DFT results

compound & symmetry & case & functional & result & experiment \\
\hline
face-centered cubic Pt & - & - & PET-MAD-S 1.6 (machine-learned potential) & shear modulus (Hill average) 29.00 GPa; Young's modulus (Hill average) 83.26 GPa; elastic constant C11 242.2 GPa; elastic constant C12 201.1 GPa; elastic constant C44 36.51 GPa & shear modulus 61 GPa (fcc), Young's modulus 167 GPa (thin rod), C11 346.7 GPa (fcc, 298 K), C12 251 GPa (cubic, single crystal, 298 K), C44 76.5 GPa (fcc) \\
ordered In$_{0.25}$Ga$_{0.25}$Al$_{0.5}$P & Pm, monoclinic & - & LDA & volume 21.1 Å³ per atom & - \\
HfZrSnO6 & P3m1 & - & PBE & lattice constant a 3.576 Å; lattice constant c 9.074 Å; density 8.006 g/cm³; mean distance to the nearest neighbour 2.201 Å; shortest distance from O to its first shell of neighbours 2.194 Å; longest distance from O to its first shell of neighbours 2.588 Å & - \\
Mg$_2$SnSiN$_4$ & I-4 & biaxially strained by +2% in the (001) plane & PBEsol & electron effective mass 0.25 electron masses & - \\
TiFe$_3$Co$_2$ & Cmmm & - & EAM (force field) & bulk modulus 169 GPa & - \\
SrHfCO & R3m & biaxially strained by -2.4% in the (0001) plane & PBEsol & volume 14.1 Å³ per atom & - \\
Mg3Zn5S8 & Pm & +2% biaxial strain in the (100) plane & LDA & volume 20.3 Å³ per atom & - \\
WGeSi & I4mm & - & r2SCAN & formation energy -0.06 eV per atom & - \\
Na$_2$IrO$_3$ & C2/m & - & PBEsol & volume 11.3 Å³ per atom & - \\
GdNiZn$_2$Al$_2$ & Cmcm & - & PBE+U & formation energy -0.36 eV per atom & - \\
rock-salt CsCl & Fm-3m & -0.5% uniaxial strain along [111] & PBE & energy relative to the unstrained cell 0.047 meV/atom; uniaxial stress, positive in tension -0.066 GPa & - \\
Sn$_2$FeNbO$_6$ & P4/mmm & under 1.5 GPa pressure & WC & density of states within about 0.2 eV of the Fermi level 0.312 states/eV per atom; spin polarisation near the Fermi level -45.05 %; largest spin moment on one atom 3.038 μB & - \\